{"compound": "Li3N", "space_group": "Pm-3m", "system": "-2% uniaxial strain along [001]", "method": "PBEsol on HSE06 bands with spin–orbit coupling", "directionally averaged electron mobility at 300 K [cm²/Vs]": 496.9, "μn (∥ stress, 300 K) [cm²/Vs]": 496.6, "μn (⊥ stress, avg., 300 K) [cm²/Vs]": 497.0, "direction-averaged hole drift mobility at 300 K [cm²/Vs]": 32.68, "μh along the stress axis at 300 K [cm²/Vs]": 29.86, "average hole mobility perpendicular to the stress at 300 K [cm²/Vs]": 34.09}
{"compound": "rock-salt gallium nitride", "space_group": "Fm-3m", "system": "[001] axis strained uniaxially by -2%", "observed": "unstrained GaN (P63mc): hole mobility = 10 cm²/(V s); unstrained GaN (hexagonal, P63mc): electron mobility = 900 cm²/(V s) (298 K)", "method": "PBEsol on HSE06 bands with spin–orbit coupling", "directionally averaged electron mobility at 300 K [cm²/Vs]": 754.9, "μn (∥ stress, 300 K) [cm²/Vs]": 483.3, "μn (⊥ stress, avg., 300 K) [cm²/Vs]": 890.7, "direction-averaged hole drift mobility at 300 K [cm²/Vs]": 82.31, "μh along the stress axis at 300 K [cm²/Vs]": 103.2, "average hole mobility perpendicular to the stress at 300 K [cm²/Vs]": 71.89}
{"compound": "defect zinc-blende P4Si3", "system": "+0.75% isotropic strain within the (110) plane", "method": "PBEsol on HSE06 bands with spin–orbit coupling", "remark": "doubtful", "directionally averaged electron mobility at 300 K [cm²/Vs]": 276.2, "electron mobility (strain-plane average, 300 K) [cm²/Vs]": 305.1}
{"compound": "BeO", "space_group": "F-43m", "system": "-1% biaxial strain in the (110) plane", "method": "PBEsol on HSE06 bands with spin–orbit coupling", "directionally averaged electron mobility at 300 K [cm²/Vs]": 894.6, "electron mobility (strain-plane average, 300 K) [cm²/Vs]": 819.2, "out-of-plane electron mobility at 300 K under in-plane strain [cm²/Vs]": 1045}